Computed values

| formula | space group | system | theory | result |
|---|---|---|---|---|
| TiMo | Cmmm, orthorhombic | - | PBE+SOC | D(E) averaged from about 0.2 eV below to about 0.2 eV above EF 1.210 states/eV per atom; avg. Fermi velocity vF 4.350 10⁵ m/s |
| LiAg2Cl6 | P321, trigonal | - | DFT (PBEsol) | D(E) averaged from about 0.2 eV below to about 0.2 eV above EF 0.545 states/eV per atom |
| SrNi2Ge2 | I4/mmm, tetragonal | - | revTPSS | D(E) averaged from about 0.2 eV below to about 0.2 eV above EF 0.638 states/eV per atom |
| orthorhombic nickel germanide | - | -3% (010) biaxial strain | DFT (LDA) | D(E) averaged from about 0.2 eV below to about 0.2 eV above EF 0.301 states/eV per atom |
| Ti9Nb | P-6m2, hexagonal | +3% strain applied along the [0001] axis | SCAN | D(E) averaged from about 0.2 eV below to about 0.2 eV above EF 1.118 states/eV per atom |
| Ta2NbSi6 | C222 | +1.2% uniaxial strain along [010] | DFT (PBEsol) | D(E) averaged from about 0.2 eV below to about 0.2 eV above EF 0.345 states/eV per atom; total energy per atom referenced to zero strain 2.166 meV/atom; longitudinal stress in uniaxial tension (+) or compression (−) 4.079 GPa |
| NbWAs2P2 | Cm | +3% uniaxial strain along [001] | TPSS | D(E) averaged from about 0.2 eV below to about 0.2 eV above EF 0.447 states/eV per atom |
| ZrTi2N3 | P-3m1, trigonal | -3% (0001) biaxial strain | DFT (PBEsol) | D(E) averaged from about 0.2 eV below to about 0.2 eV above EF 0.357 states/eV per atom; total energy per atom referenced to zero strain 30.18 meV/atom; mean in-plane stress σ∥ (positive = tensile) -16.17 GPa |
| ordered W0.5Mo0.5GeSi | P4mm, tetragonal | - | DFT (r2SCAN) | D(E) averaged from about 0.2 eV below to about 0.2 eV above EF 0.099 states/eV per atom |
| PdCuNiSn | F-43m, cubic | - | DFT (PBEsol) | D(E) averaged from about 0.2 eV below to about 0.2 eV above EF 0.493 states/eV per atom; avg. Fermi velocity vF 7.122 10⁵ m/s |
| NbW | Pm-3m, cubic | - | PW91 | D(E) averaged from about 0.2 eV below to about 0.2 eV above EF 0.570 states/eV per atom; avg. Fermi velocity vF 8.438 10⁵ m/s |
| TaPdGe | P4/nmm, tetragonal | - | DFT (PBEsol) | D(E) averaged from about 0.2 eV below to about 0.2 eV above EF 0.636 states/eV per atom |
| Ni2PdSn | F-43m, cubic | with the lattice vectors of Ni2CuSn | WC | D(E) averaged from about 0.2 eV below to about 0.2 eV above EF 0.588 states/eV per atom; avg. Fermi velocity vF 5.583 10⁵ m/s; largest local spin magnetic moment μ_spin 0.000 Bohr magnetons |
| Nb2SiC | P4/mmm | +1% biaxial strain in the (001) plane | DFT (PBEsol) | D(E) averaged from about 0.2 eV below to about 0.2 eV above EF 0.538 states/eV per atom; avg. Fermi velocity vF 5.559 10⁵ m/s; total energy per atom referenced to zero strain 4.395 meV/atom; mean in-plane stress σ∥ (positive = tensile) 4.975 GPa |
| NbSnSe4 | - | atomically thin sheet | DFT (PBEsol) | D(E) averaged from about 0.2 eV below to about 0.2 eV above EF 0.435 states/eV per atom |
| Mn3FeP4 | Pm, monoclinic | - | DFT (PBEsol) | D(E) averaged from about 0.2 eV below to about 0.2 eV above EF 0.648 states/eV per atom; spin polarisation of the electronic states near the Fermi level -50.17 %; largest local spin magnetic moment μ_spin 1.505 Bohr magnetons |